DFT results

HSE predicts that Ca_Ga–Hᵢ in wurtzite gallium mononitride (charge +1, spin 1/2, about C1 symmetry, nucleus: Ga with 4 N at 1.93 to 1.95 Å, 4.69 Å from the atom with the most spin) (remark: the isotropic part lacks core polarization) has a ⁶⁹Ga A-tensor eigenvalue of least magnitude of -6.25 MHz, a gallium-69 hyperfine parameter along the principal axis of second-strongest coupling of -15.7 MHz and a gallium-69 hyperfine parameter along the principal axis of strongest coupling of -15.9 MHz.
HSE predicts that Ca_Ga–In_Ga in β-gallium sesquioxide (C2/m) (charge +1, spin 1, on the Ga site with 6 O at a mean 2.00 Å and the Ga site with 6 O at a mean 2.00 Å, about C1 symmetry, nucleus: Ga with 6 O at 1.93 to 2.07 Å, 5.26 Å from the atom with the most spin) (remark: the isotropic part lacks core polarization) has a ⁶⁹Ga A-tensor eigenvalue of least magnitude of -21.8 MHz, a gallium-69 hyperfine parameter along the principal axis of second-strongest coupling of -22.3 MHz and a gallium-69 hyperfine parameter along the principal axis of strongest coupling of -23.0 MHz.